Computed values

Compound, Space group, Functional, Result
monoclinic ordered La₄Sb₁.₅As₁.₅, No. 5, r²SCAN+rVV10, magnetic moment 0.09 μB per atom
tetragonal Ni₅ZnGa₂, No. 139, r²SCAN, mean Bader effective charge QB of Ni -0.21 e; mean Bader effective charge QB of Zn 0.28 e; mean Bader effective charge QB of Ga 0.38 e
hexagonal Zr₅Pb₃As, No. 193, r²SCAN, unscreened intraband plasma energy 2.76 eV; smallest principal Drude plasma energy ħω_p 2.41 eV; energy of the lowest plasmon mode 16.22 eV; solar absorptance αs (opaque) 48 %; daylight transmittance of a 10 nm film 26 %; bandwidth of hyperbolic dispersion 0.00 eV
NdMnAsO, P4/nmm, r²SCAN, mean Bader effective charge QB of Nd 2.08 e; mean Bader effective charge QB of Mn 0.75 e; mean Bader effective charge QB of As -1.44 e; mean Bader effective charge QB of O -1.39 e
monoclinic Tl₂CrPaSe₄, No. 10, r²SCAN+rVV10, site-resolved magnetic moment (Cr) 3.62 Bohr magnetons; site-resolved magnetic moment (Pa) 0.83 Bohr magnetons
Cu4AuGe, Imma, r²SCAN, imaginary part of the interband dielectric function at 0.5 eV 77; imaginary part of the interband dielectric function at 0.75 eV 44; imaginary part of the interband dielectric function at 1 eV 40; imaginary part of the interband dielectric function at 1.25 eV 26; imaginary part of the interband dielectric function at 1.5 eV 19; imaginary part of the interband dielectric function at 2 eV 12
orthorhombic HfCuGaAl, No. 47, r²SCAN, (ρλ)_max (worst transport axis) 17.0 ×10⁻¹⁶ Ω m²
monoclinic CoAuSe₄, No. 10, r²SCAN, reflectance at 450 nm 46 %; reflectance at 550 nm 50 %; reflectance at 633 nm 49 %; reflectance at 650 nm 49 %
M-LiTa₃O₈, -, r²SCAN, effective mass of electrons at an angle of 6° to the normal of the (100) plane 0.88 m₀; electron effective mass along b 1.7 m₀; electron effective mass at 6° from the c axis 2.2 m₀
monoclinic UTe₂Br₂, No. 12, r²SCAN+rVV10, shortest Te–Te bond length 2.71 angstrom; shortest U–Br distance 2.86 angstrom
Ta2V4C3S3, C2/c, r²SCAN, calculated band gap including spin-orbit coupling 0.00 eV
La3IrIn5, P-62m, r²SCAN, Re(ε) at 633 nm 7.0; imaginary permittivity ε″ at 633 nm 23
GdZnPO, R-3m, r²SCAN, mean Bader effective charge QB of Gd 2.03 e; mean Bader effective charge QB of Zn 0.65 e; mean Bader effective charge QB of P -1.29 e; mean Bader effective charge QB of O -1.39 e
tetragonal La₂CuAl₇, No. 99, r²SCAN, modulus of rigidity (G) 51.3 GPa; modulus of elasticity 127 GPa; Poisson ratio (ν) 0.23; crystal density 4.33 g/cm3; modulus of hydrostatic compression 79.2 GPa; universal elastic anisotropy (AU) 0.21
hexagonal Sc₃CuAu₂In₃, No. 189, r²SCAN, imaginary part of the interband dielectric function at 0.5 eV 8.2; imaginary part of the interband dielectric function at 0.75 eV 17; imaginary part of the interband dielectric function at 1 eV 62; imaginary part of the interband dielectric function at 1.25 eV 42; imaginary part of the interband dielectric function at 1.5 eV 27; imaginary part of the interband dielectric function at 2 eV 21
monoclinic KAgYBr₆, No. 5, r²SCAN+rVV10, electron effective mass along b 2.9 m₀; effective electron mass along c* 13 m₀